Calculations on Ge interstitial in a-Ta50Si20N30 (inserted into the largest voids, then relaxed, average over sites) with r²SCAN (remark: a learned potential made the glass) yield a QTAIM charge of Ge at the equilibrium position of -0.66 e, a Bader volume of Ge at its equilibrium site of 18.0 Å^3, a magnetic moment on Ge at its relaxed site of 0 Bohr magnetons and a nearest-neighbor distance of Ge in the relaxed structure of 2.48 Å. Calculations on a surface Ge atom (bonded to H and 2 Ge, and to O of the adsorbate; 0.1 Å above the adsorbate-free surface's top heavy atom; one of 2 alike) beside reacted O2 (inserted into a surface Ge-Ge bond) on hydrogen-passivated Ge(100)-2×1 surface with a single H on every dimer atom (adsorbed at a surface density of 0.78 × 10¹⁴ per cm²) with r2SCAN on r2SCAN+rVV10 geometries (remark: other products may be lower) yield a Q_Bader of Ge (ground state) of 0.90 e and an atoms-in-molecules (AIM) charge on Ge with the core vacancy present and its charge counted of 0.76 e.